Computed values

crystal	case	theory	remark	result
reaction Rh(C2H4)2(acac)* → Rh(C2H4)(acac)* + C2H4* on Rh(111) precovered with 11.4 Al per nm²	1.57 nm² cell, acac: acetylacetonate	RPBE//rev-vdW-DF2	the layer has a lower arrangement that the search missed; the barrier may be far too high, as the path may not begin at the reactant's lowest pose; the surface itself rearranges; the search may have missed a lower arrangement of the layer	ETS relative to the gas-phase reactant -1.32 eV
reaction AlH(CH3)2* → Al(CH3)2* + H* on Al-terminated γ-TiAl(110) precovered with 17.5 F per nm²	1.37 nm² cell	RPBE//rev-vdW-DF2	the layer has a lower arrangement that the search missed; the barrier may be too high, as the path starts above the reactants' lowest state; the surface itself rearranges; the layer rearranges into a higher form than its reference, and a lower one may exist; the search may have missed a lower arrangement of the layer; may include a further rebuilding of the surface; any barrier to entering the layer is left out	ETS relative to the gas-phase reactant 0.91 eV
fragmentation of surface-bound Co(CO)3(NO) into surface-bound Co(CO)2(NO) and CO on CoSi(100) with Co/Si termination and a pre-existing Si adlayer of 13.7 atoms nm⁻²	1.17 nm² cell	r2SCAN+rVV10//rev-vdW-DF2	the same calculation in rev-vdW-DF2 missed its lab check on clean surfaces' barriers; the slab's lower magnetic state isn't used	ETS relative to the gas-phase reactant -1.44 eV
reaction Ir(hfac)(CO)2* → Ir(CF3C(O)CC(CF3)O)(CO)2* + H* on Ir(211) precovered with 7.7 CO per nm²	1.82 nm² cell, hfac: hexafluoroacetylacetonate	RPBE//rev-vdW-DF2	-	ETS relative to the gas-phase reactant 4.75 eV; difference in gas-referenced transition-state energy between the covered and clean surfaces (covered − clean) 4.70 eV